Calculated properties

We ran PBE+U on Ca2Ni3O5 (space group #71) and found that its magnetic moment is 0.5 Bohr magnetons per atom.
When ZrCoNiSi2 (space group #119) is calculated with PBEsol (remark: doubtful), the magnetic moment is 0.1 Bohr magnetons per atom.
When Cs2MnTe2 (space group #72) is calculated with r2SCANh, the magnetic moment is 1.0 Bohr magnetons per atom.
When ScTaFe3Pt3 (space group #115) is calculated with rSCAN, the magnetic moment is 0.7 Bohr magnetons per atom.
When Y2FeAl3 (space group #166) is calculated with LDA, the magnetic moment is 0.3 Bohr magnetons per atom.
We ran PBEsol on Mn3Fe3SnGe (space group P-6m2) (at 5 GPa) and found that its magnetic moment is 1.3 Bohr magnetons per atom.
We ran PBE+D3(BJ) on VSnS4 (space group #10) (-1.5% biaxial strain parallel to (100)) and found that its magnetic moment is 0.1 Bohr magnetons per atom.
We ran PBE on Cr3SiO8 (space group #47) (uniaxial strain ∥ [001]: +0.8%) and found that its magnetic moment is 0.5 Bohr magnetons per atom.
When rock-salt VO (space group Fm-3m) (-1.5% biaxial strain in the (110) plane) is calculated with PBEsol, the magnetic moment is 0.0 Bohr magnetons per atom.
We ran LDA on Ru7Co (space group #47) and found that its magnetic moment is 0.0 Bohr magnetons per atom.
When BaSrFeBiO6 (space group #216) is calculated with revTPSS (remark: not the ground state), the magnetic moment is 0.3 Bohr magnetons per atom.
We ran r2SCAN on BaCrSi3O9 (space group P-6c2) and found that its magnetic moment is 0.0 Bohr magnetons per atom.